First-principles data

DFT-r2SCAN predicts that an N vacancy decorated with 2 H atoms in the interfacial region of Si₃N₄ on the polar faces of GaN (5.1 Å inside the a-Si₃N₄ layer, measured from interface 1 with the Ga-face (0001) of GaN) (remark: one site in one model; includes a wider rearrangement of the stack; the carrier is trapped on other atoms nearby; the passivant doesn't stay bonded at the defect; not checked against measurements) has a binding energy (positive if bound) relative to 2 free H atoms (charge +2 before and after) of 6.53 eV.